Simulation summary

Formula	Space group	Case	Functional	Remark	Result
WTiMo2Se8	Imm2	neutral Se vacancy (site 3 of 4), 24-atom cell	r2SCAN+rVV10	-	density of states N(E) averaged over approximately E$_{F}$ ± 0.4 eV 0.347 states/eV per atom
SrPb$_{3}$Ti$_{4}$O$_{12}$	Amm2	-	r2SCAN	-	lattice parameter a 7.732 Å; unit-cell edge length b 7.717 Å; lattice parameter c 8.634 Å
ordered W$_{0.25}$Mo$_{0.75}$S$_{0.75}$Se$_{1.25}$	P1	v$_\text{Se}$[0] defect (site 1 of 5), 24-atom host supercell	HSE06+D3	-	mean radial displacement of the defect's first coordination shell (positive outward) -0.048 Å; maximum change in position of a host atom 0.060 Å
Ga2MnWO8	Cmmm	-	r2SCAN+rVV10	doubtful: it includes the strain energy of another functional's geometry	ΔE$_{f}$ -2.16 eV/atom